amorphous Si₀.₈₈Y₀.₁₂O₁.₉₄; DFT (r2SCAN) (remark: a learned potential made the glass); static dielectric constant ε0: 5.159
amorphous silicon aluminum oxynitride (Al/(Si+Al) = 0.07, N/(N+O) = 0.37); DFT (r2SCAN) (remark: a learned potential made the glass); static dielectric constant ε0: 5.394
amorphous Ta₀.₇₅Ba₀.₁₇Hf₀.₀₈O₂.₂₀₅; DFT (r2SCAN) (remark: a learned potential made the glass); static dielectric constant ε0: 18.149
amorphous Si18Se74Te8; DFT (r2SCAN) (remark: a learned potential made the glass); static dielectric constant ε0: 8.071
amorphous Si₀.₇₇K₀.₂₃O₁.₆₆; DFT (r2SCAN) (remark: a learned potential made the glass); static dielectric constant ε0: 5.266
a-Sn–In–Si–O (14.2 at.% Sn, 12.8 at.% In, 8.5 at.% Si and 64.5 at.% O); DFT (r2SCAN) (remark: a learned potential made the glass); static dielectric constant ε0: 14.228
amorphous silicon zirconium oxynitride (Zr/(Si+Zr) = 0.09, N/(N+O) = 0.39); DFT (r2SCAN) (remark: a learned potential made the glass); static dielectric constant ε0: 6.448
amorphous Ge₀.₂₁As₀.₂₆Te₀.₄₈S₀.₀₅; DFT (r2SCAN) (remark: a learned potential made the glass); static dielectric constant ε0: 20.515
amorphous silicon strontium calcium aluminum oxynitride (Sr/(Si+Sr+Ca+Al) = 0.2, Ca/(Si+Sr+Ca+Al) = 0.15, Al/(Si+Sr+Ca+Al) = 0.08, N/(N+O) = 0.51); DFT (r2SCAN) (remark: a learned potential made the glass); static dielectric constant ε0: 10.017
amorphous boron silicon barium oxynitride (Si/(B+Si+Ba) = 0.34, Ba/(B+Si+Ba) = 0.29, N/(N+O) = 0.14); DFT (r2SCAN) (remark: a learned potential made the glass); static dielectric constant ε0: 7.973
amorphous Si₀.₆₆Al₀.₂₇P₀.₀₇O₁.₉; DFT (r2SCAN) (remark: a learned potential made the glass); static dielectric constant ε0: 4.318
amorphous Ge₀.₂₅Sb₀.₀₉Te₀.₄Se₀.₂₆; DFT (r2SCAN) (remark: a learned potential made the glass); static dielectric constant ε0: 19.885